Simulation summary

| formula | case | functional | minimum Cl-Ir distance [Å] | Bader charge of the Cl solute [e] | extra boundary-normal displacement of the grains compared with the clean boundary (positive = expansion) [Å] |
|---|---|---|---|---|---|
| Cl at the Σ5 (001) twist grain boundary in fcc Ir | substituting for Ir, 1.35 solute atoms per nm² | DFT (r2SCAN) | 2.23 | -0.35 | 0.03 |